DFT results

trimethylaluminium on clean NiO(100) (undissociated, 0.73 molecules/nm²) was studied in RPBE-D3//r2SCAN+rVV10 (remark: not checked against measurements; no Hubbard U), where its adsorption energy referenced to half a gas-phase Al2Me6 dimer equals -1.61 eV.